hydroxylated (-111) facet of m-HfO2 bearing 2.3 terminal and 2.3 bridging OH groups plus 2.3 adsorbed H2O per nm², surface O atom (bonded to H and Hf, and to Hf of the adsorbate; donating an H bond to O; 0.3 Å below the adsorbate-free surface's top heavy atom; one of 2 alike) beside reacted Hf(NEtMe)4 (turned into C12H33HfN4 (with H from the slab, on Hf and O)), θ = 0.76 nm⁻²
functional: r2SCAN on r2SCAN+rVV10 geometries
remark: other products may be lower
Bader charge of O (ground state): -1.34 e
Bader charge of O (with the core hole, counting its charge): -0.84 e
range of the initial-state O 1s shifts over the like atoms (highest less lowest): 0.28 eV

α-cristobalite SiO2(101) with a single-silanol surface concentration of 4.9 × 10¹⁴ cm⁻², reaction O-SiHCl2* + O → O-SiCl2* + OH (hydrogen abstraction by a radical; following O-H* + SiHCl3 → O-SiHCl2* + HCl; the grafted Si is bonded to one O of the surface), 1.63 nm² surface cell
functional: r2SCAN+rVV10
remark: not checked against measurements; other bonds change too
reaction energy (from the separated reactants to the separated products): -0.69 eV